Simulation summary

compound	system	theory	remark	result
O diffusion along the Σ27 (115)[1-10] symmetric tilt grain boundary in fcc Cu	-	PBEsol	the same calculation in r2SCAN missed its lab check	interstitial O migration energy along [1-10] 0.37 eV; interstitial O migration energy along [55-2] 1.31 eV
bulk diffusion of O in Mo	-	RPBE	the same calculation in r2SCAN missed its lab check; the path in the bulk is nearly flat, and its top is unsure	migration energy of the O interstitial 0.10 eV
in-plane diffusion of O in the Σ3 (112)/[1-10] symmetric tilt GB of BCC Nb	-	r2SCAN	this method missed its lab check	interstitial O migration energy along [1-10] 1.54 eV; interstitial O migration energy along [11-1] 1.49 eV
O diffusion along the Σ13 (431)[-111] symmetric tilt grain boundary in bcc W	-	RPBE	the same calculation in r2SCAN missed its lab check	interstitial O migration energy along [-111] 0.76 eV; interstitial O migration energy along [2-57] 1.56 eV
O diffusion along the Cu(111)/β-Si3N4(0001) coincidence interface	coincidence-site match of 9:1 surface cells, θ = 0°, Si3N4 strain -0.3%, -0.3%	RPBE	the same calculation in r2SCAN missed its lab check; an idealized interface	interstitial O migration energy along [-101] 2.62 eV; interstitial O migration energy along [1-21] 2.62 eV
O diffusion along the coincidence interface of Ru(0001) with TiN(001)	matched at 16:11 surface cells, rotated by 4.3°, TiN strained by 3.1% and -0.2%	r2SCAN	this method missed its lab check; an idealized interface	interstitial O migration energy along [2-1-10] 1.60 eV; interstitial O migration energy along [01-10] 1.60 eV
O diffusion along the coincident-site Cu(111)/Al2O3(0001) heterointerface (Al-terminated α-Al2O3)	coincidence-site match of 13:4 surface cells, θ = 13.9°, Al2O3 strain -4.2%, -4.2%	PBEsol	the same calculation in r2SCAN missed its lab check; an idealized interface; the cell's two interfaces act on each other across the thin layer	interstitial O migration energy along [-101] 1.73 eV; interstitial O migration energy along [1-21] 1.73 eV